Computed values

compound  symmetry  theory  E_surf [J/m^2]
NbGaGe(100) slab  Fdd2  r²SCAN  1.83
TiSn15Te16(12-32) slab  Im-3m  r2SCAN+rVV10  0.41